Calculated properties

- Cu4O2SeS in P21, superlattice, 2/2 stacking: PBEsol (remark: doubtful) unit-cell parameter b 4.498 angstrom, c lattice constant 8.825 angstrom